DFT results

r2SCAN meta-GGA predicts that CoPd2Pt in P4/mmm has a g(E$_F$) of 0.90 per eV per atom.

r²SCAN+rVV10 predicts that Bi(NO3)3 in P21/c has a modulus of rigidity of 9.4 GPa, a tensile modulus of 24.7 GPa, a Poisson ratio (ν) of 0.31, a mass density of 3.93 g/cm3, a hydrostatic bulk modulus of 21.2 GPa and an A^U of 1.0.